Simulation summary

Crystal & Symmetry & Case & Functional & Remark & Substitution energy [eV] \\
\hline
Ca$_{3}$N$_{2}$ & R-3c & point defect $\mathrm{Zn_{Ca}}$, on 1 of 18 sublattice sites & vdW-DF3-opt2 & - & 1.5 \\
Nb$_{14}$ZnSn & P4/mmm & point defect $\mathrm{W_{Nb}}$ (site 1 of 5), on 1 of 28 sublattice sites & HSE & - & -0.2 \\
SrMg2InGe & I4mm & Au substituting for Mg, 1 in 10 & r²SCAN & - & -0.3 \\
Ga4N2AsSb & P-4m2 & Te substituting for Sb, 1 in 4 & LDA & doubtful: it includes the strain energy of another functional's geometry & -0.1 \\
Zr$_{2}$NiCu$_{3}$Si$_{4}$ & P-4m2 & point defect $\mathrm{Pd_{Cu}}$ (site 1 of 3), on 1 of 12 sublattice sites & SOGGA & doubtful: it includes the strain energy of another functional's geometry & -0.5 \\
Ti$_{2}$Ag & I4/mmm & point defect $\mathrm{Au_{Ti}}$, on 1 of 18 sublattice sites & r2SCAN+SOC & doubtful: it includes the strain energy of another functional's geometry & -0.2 \\
MoAl$_{5}$ & C2/c & point defect $\mathrm{Sn_{Mo}}$, on 1 of 6 sublattice sites & r²SCAN & - & 4.4 \\
AgInSbS$_{4}$ & Imma & point defect $\mathrm{P_{S}}$ (next to 1 Ag, 1 In and 2 Sb), on 1 of 16 sublattice sites & GGA-PBEsol & - & 1.0 \\
Ge$_{2}$Si$_{5}$C & Amm2 & point defect $\mathrm{N_{C}}$, on 1 of 4 sublattice sites & HSE & - & -0.8 \\
Hf$_{2}$InN & P6$_{3}$/mmc & point defect $\mathrm{W_{Hf}}$, on 1 of 16 sublattice sites & PET-OMAD-S (machine-learned potential) & - & 2.6 \\
WMn$_{2}$ & Fd-3m & point defect $\mathrm{Ti_{Mn}}$, on 1 of 16 sublattice sites & optB86b-vdW & doubtful: it includes the strain energy of another functional's geometry & 0.5 \\
Zr2Sn3S5Se5 & P3m1 & Br substituting for Se (site 5 of 5), 1 in 15 & rVV10 & - & -0.6 \\